{"formula": "layered hexagonal (held flat) GaN with Lu on 50% of the cation sites", "case": "stress-free, one quasi-random Ga24Lu24N48 cell", "xc": "r2SCAN+rVV10", "Ga effective coordination number": 3.8, "average length of bonds to Ga [Å]": 2.005, "Lu effective coordination number": 4.7, "average length of bonds to Lu [Å]": 2.230, "N effective coordination number": 4.0, "average length of bonds to N [Å]": 2.102}
{"formula": "Ga/Ta co-doped tetragonal ZrO2 (P42/nmc) with 6.25% Ga and 6.25% Ta on the cation sites", "case": "zero pressure, one Zr28Ga2Ta2O64 SQS", "xc": "r2SCAN+rVV10", "Ga effective coordination number": 4.0, "average length of bonds to Ga [Å]": 1.884, "Zr effective coordination number": 6.4, "average length of bonds to Zr [Å]": 2.139, "Ta effective coordination number": 5.9, "average length of bonds to Ta [Å]": 2.005}
{"formula": "layered hexagonal (held flat) Ga0.75Sc0.25N with La on 4.17% of the cation sites", "case": "stress-free, one quasi-random Ga34Sc12La2N48 cell", "xc": "r2SCAN+rVV10", "Ga effective coordination number": 3.8, "average length of bonds to Ga [Å]": 1.985, "Sc effective coordination number": 4.6, "average length of bonds to Sc [Å]": 2.122, "La effective coordination number": 4.8, "average length of bonds to La [Å]": 2.338}
{"formula": "Ga/Nb-codoped Hf0.5Zr0.5O2 in the antipolar Pbca phase, 12.5 cation% Ga and 12.5 cation% Nb", "case": "zero pressure, one Hf12Zr12Ga4Nb4O64 SQS", "xc": "r2SCAN+rVV10", "Ga effective coordination number": 5.6, "average length of bonds to Ga [Å]": 2.035, "Hf effective coordination number": 6.8, "average length of bonds to Hf [Å]": 2.129, "Zr effective coordination number": 6.8, "average length of bonds to Zr [Å]": 2.139}